Computed values

- wurtzite GaN (P63mc), Rh on Ga's site, net spin 0 μB at charge +2 and 1 μB at charge +1: HISS mass-weighted lattice relaxation ΔQ between the +2 and +1 charge states 1.39 amu^½ Å, largest atom displacement on changing charge state, +2/+1 0.16 angstrom
- conversion of adsorbed RhCl3 and adsorbed aluminum into adsorbed RhCl2 and adsorbed AlCl on Rh(111): harmonic transition-state theory on rev-vdW-DF2 (remark: this method missed its lab check on barriers; a lower minimum than the products' lies just after the saddle; no saddle, as the path falls straight to the products) log10 kb (s⁻¹ per site, unit coverages) at 300 °C 5.1